Calculated properties

hybrid DFT (HSE06) gives monoclinic ordered In₀.₇₅Ga₀.₂₅Sb₀.₂₅P₀.₂₅As₀.₅ (No. 8) (remark: doubtful: it includes the strain energy of another functional's geometry) an alloy formation enthalpy from the Cm parent compounds In₃GaP₂As₂ and In₃GaSb₂As₂ of 31.13 meV/atom.